Simulation summary

Task: estimate the DFT (r2SCAN) result for Ni5Cu8Te2 [No. 38] (remark: the magnetic order is undecided).
Answer: magnetic moment 0.02 μB/atom

Task: estimate the r2SCAN+rVV10 result for Nb2CBi2(0001) surface [No. 166].
Answer: work function 4.15 eV

Q: What does r2SCAN+U give for BaHg2F6 [No. 139]?
A: The volume is 15.9 Å³/atom.

Q: What does DFT (r2SCAN) give for BiTh2TaO8(102) surface [No. 121]?
A: The surface energy is 1.11 J/m2.

Q: What does hybrid DFT (HSE06) give for Li3NbO4 [I-42m]?
A: The computed band gap is 6.98 eV.

Q: What does DFT (r2SCAN) give for the (10-1) surface of Ga5Al3GeO14 [C2/m]?
A: The ionization potential is 8.21 eV.

Task: estimate the DFT (LDA) result for Zr5ZnGe3 [No. 193].
Answer: density 7.63 g/cm³, energy above competing phases 24 meV/atom and states at Fermi level 0.63 per eV per atom

Task: estimate the r2SCAN+rVV10 result for BaSrC3(02-1) surface [No. 2].
Answer: ionization potential 2.55 eV